DFT results

vacuum-separated HfO$_{2}$ (100) slab containing 6 cation planes and constructed from the cubic structure (space group Fm-3m), after adsorption of 1 H$_{2}$O per 25 Å² on each of the two surfaces / LDA on r2SCAN+rVV10 geometries (remark: not checked against measurements; the film left that phase as it relaxed, and what it became depends on the search) / surface excess energy per unit area relative to the parent crystal and gaseous H$_{2}$O at 0 K, averaged over both sides: -0.065 J/m² / formation energy relative to monoclinic P21/c bulk and gas-phase H$_{2}$O at 0 K: 148.9 meV per cation
zinc-blende boron nitride, Mg in an interstitial position, charge q = 0, n$_{def}$ = 1×10²⁰ cm⁻³ / r2SCAN + T-matrix and Boltzmann transport (remark: this method missed its lab check) / average rate of phonon scattering by defects at 3 THz from bond-stiffness changes alone: 1.5 ns⁻¹ / average rate of phonon scattering by defects at 4 THz from bond-stiffness changes alone: 5.4 ns⁻¹ / average rate of phonon scattering by defects at 6 THz from bond-stiffness changes alone: 42 ns⁻¹ / average rate of phonon scattering by defects at 8 THz from bond-stiffness changes alone: 210 ns⁻¹ / average rate of phonon scattering by defects at 12 THz from bond-stiffness changes alone: 270 ns⁻¹ / average rate of phonon scattering by defects at 16 THz from bond-stiffness changes alone: 250 ns⁻¹
alpha-aluminium oxide (R-3c), vacant O site neighboring a vacant O site, total magnetic moment 1 μB for q = +1 and 0 μB for q = 0 / r2SCAN (remark: such values missed their lab check) / E$_{rel}$ (q = +1, from the q = 0 geometry): 1.17 eV / HR factor, q = +1, starting at the q = 0 geometry: 18 / ħΩ (charge +1, +1/0 configuration coordinate): 53 meV / E$_{rel}$ (q = 0, from the q = +1 geometry): 1.15 eV / HR factor, q = 0, starting at the q = +1 geometry: 18 / ħΩ (charge 0, +1/0 configuration coordinate): 52 meV
amorphous InGaZnO$_{4}$ with 6.9 OH/nm², band of the skeletal bend at SiH2 bonded to N and O (mixed with the skeletal bend at N bonded to two C and Si; N-Si stretch of SiH2 bonded to N and O; one mode per cell) at the reacting site before the step O-H* + O-SiH2(NEt2)* → (O)2SiH2* + HNEt2 (earlier: SiH2(NEt2)2 binds at O-H and loses NEt2 as HNEt2), cell covering 1.2 square nanometres / r2SCAN+rVV10 (remark: not checked against measurements; one small patch, and a learned potential made the glass) / out-of-plane IR intensity per cell: 0.4 km/mol
amorphous In-Ga-Zn oxide (In:Ga:Zn = 3:2:1), O atom (bonded to 2 In and 1 Ga at 1.86 to 2.09 Å), defect-free, quenched sample 6 / r2SCAN with semicore states (remark: such values missed their lab check; a learned potential made the glass) / ¹⁷O C_Q: 4.88 MHz
free-standing 2H-WSe$_{2}$ monolayer with an adsorbed Zn atom / rev-vdW-DF2 (remark: not checked against measurements) / binding energy of the free neutral atom to the sheet (positive if bound): 0.15 eV
α-cristobalite SiO$_{2}$ (101) with silanol number α$_{OH}$ = 4.9 nm⁻² (single silanols), Al atom (bonded to 3 C, and to O of the surface) of intact adsorbed Al(tBu)3, surface coverage 0.61 nm⁻² / HSE06 ΔSCF on r2SCAN+rVV10 geometries (remark: its lab check passed, but had no case like this; its calibration, in a metal, may not carry over) / binding energy E$_{b}$ of the aluminum 2p3/2 level with respect to the vacuum level of the surface without adsorbates (calibrated to one measured line): 77.54 eV
heavily thallium-doped 3C-SiC (F-43m, doping concentration 1.5×10²¹ cm⁻³, 3.12% C-site substitution), periodic charge-neutral doping, pristine r2SCAN lattice constants, SOC not included / LAK on r2SCAN geometries (remark: not checked against measurements) / v/v$_{0}$ of the valence band, unfolded, at the energy one hole per dopant would reach: 0.93 / fraction of spectral weight preserved in the unfolded valence band at the energy that one hole per impurity atom would reach: 69 % / atom-projected Tl fraction of the valence band at E$_{F}$ for a hole density equal to the dopant density: 0.8 % / undoped-host share of the valence band on the replaced atom at the Fermi level for one hole per dopant: 2.3 %
intragranular diffusion of O in bulk Mo / r2SCAN+rVV10 (remark: the same calculation in r2SCAN missed its lab check; the path in the bulk is nearly flat, and its top is unsure) / Q = E$_{f}$ + E$_{m}$ (E$_{f}$ = 0 if no defect must form): 0.01 eV
second transition structure along the aqueous pathway for H$_{3}$PO$_{4}$-facilitated Ge–Si scission by water in SiGe modeled as a GeH(OH)$_{2}$-SiH$_{3}$ cluster, 3 further explicit waters, etchant at 1 mol/L, direct path with no adduct; at this point: 2 H transfers / ωB97M-V/SMD//B3LYP-D4 / net atomic charge of the germanium centre from intrinsic atomic orbitals: 1.51 e / partial charge on the leaving silicon from intrinsic atomic orbital analysis: -0.04 e
wurtzite AlN (P63mc), Hf on Al's site next to Ti on Al's site, charge 0, spin 1, about C1 symmetry, nucleus: Ti with 4 N at 1.99 to 2.11 Å, part of the defect and with the most spin / HSE06 (remark: transition-metal guests' couplings missed their lab check; much of the isotropic part may be the PAW potential's error; the orbital term is left out, and may be large) / isotropic hyperfine parameter a for ⁴⁷Ti: 13.7 MHz
the reaction MoOCl4* → MoCl4* + O* on Si-terminated tetragonal MoSi2(112) precovered with 7.3 H per nm², 1.24 nm² cell / harmonic transition-state theory on r2SCAN+rVV10//rev-vdW-DF2 (remark: the same calculation in rev-vdW-DF2 missed its lab check on clean surfaces' barriers; the barrier may be too high, as the path starts above the reactants' lowest state; the surface itself rearranges; the layer rearranges into a higher form than its reference, and a lower one may exist; any barrier to entering the layer is left out; may be too fast, as any rise to the separated fragments isn't counted) / log10 γ (reaction probability per gas-phase collision with the surface, no blocking by the layer, 300 °C): 0.0
unsupported 6-cation-layer Hf$_{0.5}$Zr$_{0.5}$O$_{2}$ (001) slab cleaved from the monoclinic P21/c phase, Hf and Zr in alternate planes, 2×1 cell, bare, doped with 1 Si for Hf per 53 Å² cell, dopants in the second cation layer at the face with the lower vacuum level before doping / r2SCAN+rVV10 (remark: not checked against measurements) / energy of solution of silicon from α-cristobalite, releasing monoclinic HfO$_{2}$: 1.158 eV per Si / vacuum-level offset relative to its undoped value (high-E$_{vac}$ face minus low-E$_{vac}$ face, labelled prior to doping): -0.07 eV
Si(111) with one F on each top Si atom, etch step (*Si)SiF3 + Cl(g) → *Si• + SiClF3(g) (Cl• breaking the last Si-Si back bond; once the site has reacted with 2 F2), simulation cell with a 1.15 nm² cross-section parallel to the surface / r2SCAN+rVV10 (remark: not checked against measurements; an adsorbed atom starts beneath the surface; its electronic state is in doubt; without the halogen atom's spin-orbit coupling) / energy change from the separated reactants to the products as adsorbed, desorption not included: -3.19 eV
In-Ga-Zn oxide (amorphous, 3:1:2 metal atomic ratio), O atom (bonded to 1 In, 1 Ga and 2 Zn; 3.67 Å from the defect) at interstitial H (charge -1; as a hydroxyl; nearest metals Zn at 2.4 Å, Zn at 2.5 Å, Ga at 2.9 Å, Ga at 3.2 Å and In at 3.3 Å) / LAK on r2SCAN geometries (remark: such values missed their lab check; a learned potential made the glass; it may ionize in a larger cell; metals trap two of the electrons, and in HSE06 such forms are almost never as stable as charge +1; includes a lasting rearrangement of the glass; the sign means little, as η is near 1) / ¹⁷O C_Q: 3.08 MHz
the gas-phase ion-pair formation e⁻ + PH2(NiPr2) → PH(NiPr2)⁺ + H⁻ + e⁻ / B2GP-PLYP-D3(BJ)//ωB97X-D3(BJ) (remark: not checked against measurements) / thermodynamic energy threshold E$_{thr}$ at 0 K: 8.75 eV